We ran DD-PBE0 on HSE06 geometries on a pair made of N substituting for O and Zn substituting for In in c-In2O3 (charge -1, spin 1/2, on the In site with 6 O at a mean 2.19 Å, about C1 symmetry, nucleus: In with 1 N at 2.11 Å and 5 O at 2.20 to 2.23 Å, 2.11 Å from the atom with the most spin) and found that its NQCC of ¹¹⁵In is -215 MHz and its Voronoi spin population of the atom is -0.007 electrons.